First-principles data

At the PBEsol level, TaZn$_{3}$ (P-6m2, No. 187) shows an atomic volume of 15 Å³/atom.
At the PBEsol level, ScInS$_{3}$ (P2/m, No. 10) shows a directionally averaged hole effective mass (harmonic mean) of 0.898 m_0.